First-principles data

SnBa₄S₅ [I4] by r2SCAN → Kurtz–Perry effective second-harmonic generation coefficient d_KP 5.15 pm/V, largest nonlinear optical coefficient d with fundamental and second harmonic polarised in the same direction 6.61 pm/V, Miller coefficient 0.065 pm/V
Ti₂ZrPb₃O₉ [Cm] by r2SCAN → Kurtz–Perry effective second-harmonic generation coefficient d_KP 13.6 pm/V, largest nonlinear optical coefficient d with fundamental and second harmonic polarised in the same direction 17.5 pm/V, Miller coefficient 0.111 pm/V
La3WO6(BO3) [P63] by r2SCAN → Kurtz–Perry effective second-harmonic generation coefficient d_KP 0.50 pm/V, largest nonlinear optical coefficient d with fundamental and second harmonic polarised in the same direction 0.81 pm/V, Miller coefficient 0.015 pm/V
orthorhombic perovskite TiBaO₃ by r2SCAN → Kurtz–Perry effective second-harmonic generation coefficient d_KP 13.2 pm/V, largest nonlinear optical coefficient d with fundamental and second harmonic polarised in the same direction 19.6 pm/V, Miller coefficient 0.167 pm/V